r2SCAN predicts that ThTe4 (space group P4/nmm) has a spectral bandwidth of optical hyperbolicity of 1.66 eV, a metric chroma (C*) of 7, a perceptual lightness L* of 75, a red–green coordinate a* of 2, a CIELAB yellow-blue coordinate b* of 6 and a minimum plasma frequency over polarization directions of 0.21 eV.
optB86b-vdW gives baddeleyite-type NbON (space group P2_1/c) a density ρ of 6.35 g cm⁻³ and a formation energy with respect to competing phases of -46 meV atom⁻¹.